{"formula": "O-deficient site (V_O) with added H close to the a-HfO2/a-SiO2 interface", "case": "at a depth of 0.3 Å in amorphous HfO2 from interface 1", "xc": "hybrid DFT (HSE06)", "remark": "one site in one model; its depth differs with its charge; not checked against measurements", "binding energy (positive if bound) relative to interstitial H 4.0 Å into the amorphous SiO2 (Fermi level at the CBM of amorphous HfO2) [eV]": 1.34}